Calculated properties

CuZn2(PO4)2 (space group P-1)
functional: r2SCAN meta-GGA
electron density of states mass: 20 m_e
effective density of conduction states at 300 K: 2.3e+21 per cm³
distance to the next conduction band of its spin: 2.35 eV
hole mass: 4.6 m_e
hole density of states mass: 4.3 m_e
effective density of valence states at 300 K: 2.3e+20 per cm³

tetragonal Ru2ZrP2 (space group I4/mmm)
functional: r2SCAN meta-GGA
elastic constant (C11): 380 GPa
elastic constant (C12): 150 GPa
elastic constant (C13): 147 GPa
elastic constant (C33): 385 GPa
elastic constant (C44): 70.3 GPa
elastic constant (C66): 155 GPa

tetragonal RuVNb14 (space group P4/mmm)
functional: r2SCAN meta-GGA
mean Bader basin volume (Nb): 17.5 Å³
mean Bader basin volume (V): 14.0 Å³
mean Bader basin volume (Ru): 20.7 Å³

monoclinic NiZnAs2O7 (space group P21/c)
functional: r2SCAN+U shifted to the HSE06 gap
refractive index at 589 nm (at 46° from c): 1.82
refractive index at 589 nm (at 22° from a): 1.86
refractive index at 589 nm (along b): 1.88